1. R-3m Ca2PI(10-11) covered by F-43m SiGe(110): r²SCAN+rVV10 with HSE06 band edges band offset VBM(SiGe) − VBM(Ca2PI) 0.949 eV, band offset CBM(SiGe) − CBM(Ca2PI) -0.367 eV
2. Pnnm RuAs2(010) covered by F-43m ZnS(110), fit 3: r²SCAN+rVV10 with HSE06 band edges band offset VBM(ZnS) − VBM(RuAs2) -1.01 eV, band offset CBM(ZnS) − CBM(RuAs2) 1.39 eV
3. I4/mmm Ba2PbO4(001) covered by Fm-3m NiO(100): r²SCAN+rVV10 with HSE06 band edges band offset VBM(NiO) − VBM(Ba2PbO4) 0.576 eV, band offset CBM(NiO) − CBM(Ba2PbO4) 2.79 eV
4. Fm-3m MgO(100) on P-4m2 AlGaAs2(100) [zincblende (110)]: r²SCAN+rVV10 with HSE06 band edges band offset VBM(MgO) − VBM(AlGaAs2) -3.15 eV, band offset CBM(MgO) − CBM(AlGaAs2) 1.79 eV
5. P63/mmc MoSe2(0001) covered by P4/nmm ThOS(001): r²SCAN+rVV10 with HSE06 band edges band offset VBM(ThOS) − VBM(MoSe2) -1.44 eV, band offset CBM(ThOS) − CBM(MoSe2) -0.991 eV
6. Cc Ga2Se3(010) covered by I4/mmm Rb2HgO2(101), fit 2: r²SCAN+rVV10 with HSE06 band edges band offset VBM(Rb2HgO2) − VBM(Ga2Se3) -0.0780 eV, band offset CBM(Rb2HgO2) − CBM(Ga2Se3) 1.26 eV
7. I-42d CuGaSe2(101) covered by Pm-3m TlBr(110), fit 2: r²SCAN+rVV10 with HSE06 band edges band offset VBM(TlBr) − VBM(CuGaSe2) -0.898 eV, band offset CBM(TlBr) − CBM(CuGaSe2) -0.411 eV
8. Pmc21 AlInN2(100) [wurtzite (11-20)] covered by F-43m ZnS(110): r²SCAN+rVV10 with HSE06 band edges band offset VBM(ZnS) − VBM(AlInN2) 0.101 eV, band offset CBM(ZnS) − CBM(AlInN2) 0.990 eV
9. P-3m1 CaCd2P2(0001) on R-3c Al2O3(0001): r²SCAN+rVV10 with HSE06 band edges band offset VBM(CaCd2P2) − VBM(Al2O3) 2.73 eV, band offset CBM(CaCd2P2) − CBM(Al2O3) -3.85 eV
10. Fm-3m Mg2Ge(110) covered by R-3m CuRhO2(10-14): r²SCAN+rVV10 with HSE06 band edges band offset VBM(CuRhO2) − VBM(Mg2Ge) -0.964 eV, band offset CBM(CuRhO2) − CBM(Mg2Ge) 0.905 eV
11. P21/m Bi2In4S9(100) on Fd-3m Si(110): r²SCAN+rVV10 with HSE06 band edges band offset VBM(Bi2In4S9) − VBM(Si) -2.08 eV, band offset CBM(Bi2In4S9) − CBM(Si) -0.893 eV
12. P-421m BaSe3(100) covered by C2/m In2Si2O7(010): r²SCAN+rVV10 with HSE06 band edges band offset VBM(In2Si2O7) − VBM(BaSe3) -2.96 eV, band offset CBM(In2Si2O7) − CBM(BaSe3) -0.0342 eV